Simulation summary

According to r2SCAN, Sc4La3BiO12 [P1] (+2% biaxial strain in the (001) plane) (remark: without LO-TO splitting) has a highest zone-center phonon frequency of 674 cm⁻¹.
According to r2SCAN, Rb3NbO4 [Imm2] (remark: without LO-TO splitting) has a highest zone-center phonon frequency of 841 cm⁻¹.
According to r2SCAN+D3(BJ), InTe [C2/m] (remark: without LO-TO splitting) has a highest zone-center phonon frequency of 206 cm⁻¹.
According to MACE-MPA-0 (machine-learned potential), beta-Sn [I41/amd] (+1.6% biaxial strain in the (100) plane) (remark: without LO-TO splitting) has a highest zone-center phonon frequency of 110 cm⁻¹. Experimentally, Sn (β-Sn, I41/amd) has a highest zone-centre phonon of 126.6 cm⁻¹ (Γ5 mode, zero-pressure value of fit to pressure data, Raman spectroscopy).
According to PET-OMAD-S (machine-learned potential), CuHfPtZn [F-43m] (remark: without LO-TO splitting) has a highest zone-center phonon frequency of 163 cm⁻¹.
According to r2SCAN, BiLaO6Pt [P312] (remark: without LO-TO splitting) has a highest zone-center phonon frequency of 649 cm⁻¹.
According to PET-OMAD-S (machine-learned potential), Cu5NiPt2 [I4/mmm] (+1% biaxial strain in the (100) plane) (remark: without LO-TO splitting) has a highest zone-center phonon frequency of 254 cm⁻¹.
According to HISS, IrRh7 [Fm-3m] (remark: without LO-TO splitting) has a highest zone-center phonon frequency of 252 cm⁻¹.
At the EAM (force field) level, L12 Co3Ta (+2.4% biaxial strain in the (111) plane) (remark: without LO-TO splitting) shows a highest zone-center phonon frequency of 275 cm⁻¹.
According to r2SCAN, GePdTi [P-62m] (+0.5% uniaxial strain along [11-20]) (remark: without LO-TO splitting) has a highest zone-center phonon frequency of 259 cm⁻¹.
At the PET-OMat-S (machine-learned potential) level, monoclinic Cu2GeS3 (+1.5% biaxial strain in the (010) plane) (remark: without LO-TO splitting) shows a highest zone-center phonon frequency of 365 cm⁻¹.
At the PET-MAD-S 1.6+D3(BJ) (machine-learned potential) level, HgSeTe2Zn2 [Imm2] (+1% uniaxial strain along [010], other dimensions held) (remark: without LO-TO splitting) shows a highest zone-center phonon frequency of 198 cm⁻¹.
According to r2SCAN, MoIr5 [Cmmm] (remark: without LO-TO splitting) has a highest zone-center phonon frequency of 228 cm⁻¹.
According to PBEsol, FrAgCu2Se2 [C2/m] (-1% biaxial strain in the (010) plane) (remark: without LO-TO splitting) has a highest zone-center phonon frequency of 332 cm⁻¹.
At the rVV10 level, Ti2MoS5Se [Cm] (on the lattice of W2MoS5Se) (remark: without LO-TO splitting) shows a highest zone-center phonon frequency of 390 cm⁻¹.
At the r2SCAN level, Ga5NP4 [I-4] (remark: without LO-TO splitting) shows a highest zone-center phonon frequency of 541 cm⁻¹.